Computed values

Formula & Space group & Case & Functional & Remark & Density of states within about 0.4 eV of the Fermi level [states/eV per atom] \\
\hline
Ti4CrCN4 & C2/m & neutral Ti vacancy defect (next to 2 C and 4 N), 30-atom cell & PBEsol & not the ground state; doubtful: the average over energy may be far from the value at the Fermi level itself, and can even change the other way & 0.308 \\